orthorhombic Nd2Ni2Al (space group #71), (001) facet, outermost layer Nd, subsurface Ni2Al by DFT-r2SCAN → change in distance of the outermost Nd atoms from the slab midplane on relaxation -0.13 Å